Computed values

Ca on Ga's site next to Ca on Ga's site in wurtzite GaN in P63mc (charge -1, spin 1/2, about Cs symmetry, nucleus: Ga with 4 N at 1.94 to 1.96 Å, 3.36 Å from the atom with the most spin) was studied in HSE06, where its ⁶⁹Ga quadrupolar coupling constant CQ equals 4.10 MHz, its asymmetry parameter η equals 0.22, its atomic spin population (Voronoi partitioning) equals -0.002 electrons, its site-projected net spin of s character (PAW sphere) equals -0.001 electrons and its PAW-sphere p spin population of the atom equals -0.001 electrons.
Within DD-PBE0 on HSE06 geometries, a complex of an indium atom occupying a gallium lattice site and a sulfur atom occupying an oxygen lattice site (In_Ga–S_O) in β-Ga₂O₃ in C2/m, no. 12 (charge +1, spin 1/2, on the O site with 3 Ga at a mean 1.91 Å and the Ga site with 6 O at a mean 2.00 Å, about C1 symmetry, nucleus: Ga with 3 O at 1.81 to 1.83 Å and 1 S at 2.23 Å, 2.23 Å from the atom with the most spin) (remark: this charge is never the stable one) is found to have a ⁶⁹Ga quadrupolar coupling constant CQ of 31.2 MHz and an atomic spin population (Voronoi partitioning) of 0.001 electrons.